formula	space group	system	theory	remark	surface energy γ [J/m^2]
Li8Cu3ZnGe4	P-43m	(110) surface	r²SCAN+rVV10	-	1.10
pseudobrookite TiSc2O5(1 0 0)	-	-	r2SCAN	-	0.96
intermetallic Zr2CuGa3(1 1 -2)	#8	-	r2SCAN	-	1.62
AgIn5Te8	P-42m	(001) surface	r²SCAN+rVV10	-	0.28
zinc cyanamide (ZnCN2)	#119	(1 1 2)-oriented surface	r²SCAN+rVV10	-	0.80
CaCo2O4 (calcium cobalt oxide)	#11	(1 0 1)-oriented surface, without spin polarization	r²SCAN+rVV10	-	1.77
intermetallic Ta2VRh(1 1 0)	#225	-	r2SCAN	-	2.65
PtSi2P2	C2/c	(010) surface	r2SCAN	-	1.20
YSb3Se6(0 1 1)	#14	-	r2SCAN	-	0.21
GeB39As37Te(11-20)	#143	-	r2SCAN	may be polar	1.75
PrOs4B4 (praseodymium osmium boride)	#86	(1 1 0)-oriented surface	r2SCAN	-	2.25
CuAu-I Ga0.5Al0.5As(1 1 2)	-	-	r²SCAN+rVV10	-	0.92